r2SCAN+rVV10 predicts that TiCl₂F in P4₂/mmc (remark: the magnetic order is undecided) has a magnetic moment of 0.00 μB per atom. r2SCAN+U predicts that FeMoO₄(OH) in C2/c has a magnetic moment of 0.00 μB per atom. r²SCAN gives LuCu₂Si₂ in I4/mmm a magnetic moment of 0.00 μB per atom. r²SCAN gives Ni₂Si in C2/m a magnetic moment of 0.00 μB per atom. r2SCAN+rVV10 gives Pb2MnI6 in R-3m a magnetic moment of 0.56 μB per atom. r2SCAN+rVV10 gives NaTl2GaF6 in Fm-3m a magnetic moment of 0.00 μB per atom. r²SCAN gives Th₂NiC₂ in I4/mmm a magnetic moment of 0.00 μB per atom. r²SCAN predicts that VMo₃H₄ in P6₃/mmc has a magnetic moment of 0.00 μB per atom.